According to r2SCAN+rVV10, an SnS-type monolayer of SnSiTe2 (Si and Te above, Sn and Te below) (in a form with no polar shift, on the polar form's lattice) (remark: not checked against measurements) has a relative energy E_rel with the polar configuration as reference of 240.86 meV per 4-atom cell.
At the r2SCAN+rVV10 level, 1L-GeSe in the SnS-type phase (in a form that is relaxed from a start with the two planes slid opposite ways, and the metals close together between the chalcogens, on the polar form's lattice) (remark: not checked against measurements; the gap closes away from the polar form, so it's sensitive to the k-mesh) shows a relative energy E_rel with the polar configuration as reference of -69.15 meV per 4-atom cell.
According to r²SCAN, 1L-SnSe in the SnS-type phase (at -2% strain along the armchair axis with the other axis held, in a form that is relaxed from a start with the two planes slid opposite ways, and the metals close together between the chalcogens, on the polar form's lattice) (remark: not checked against measurements) has a relative energy E_rel with the polar configuration as reference of 212.28 meV per 4-atom cell.
At the r²SCAN level, 1L-SnTe in the SnS-type phase (at -4% biaxial strain, in a form that is relaxed from a start with the two planes slid opposite ways, and the metals close together between the chalcogens, on the polar form's lattice) (remark: not checked against measurements) shows a relative energy E_rel with the polar configuration as reference of 75.62 meV per 4-atom cell.
According to LDA, an SnS-type monolayer of PbSnS2 (Sn and S above, Pb and S below) (in a form with no polar shift, on the polar form's lattice) (remark: not checked against measurements) has a relative energy E_rel with the polar configuration as reference of 1.41 meV per 4-atom cell.
At the r²SCAN level, an SnS-type monolayer of Ge2SSe (Ge and S above, Ge and Se below) (in a form with no polar shift, on the polar form's lattice) (remark: not checked against measurements; the gap closes away from the polar form, so it's sensitive to the k-mesh) shows a relative energy E_rel with the polar configuration as reference of 910.21 meV per 4-atom cell.
At the LDA level, single layer SiGeTe₂ of SnS type (upper: Si and Te, lower: Ge and Te) (diagonal polar distortion, relaxed lattice parameters) (remark: not checked against measurements; the gap closes, so it's sensitive to the k-mesh) shows a relative energy E_rel with the polar configuration as reference of 5.77 meV per 4-atom cell.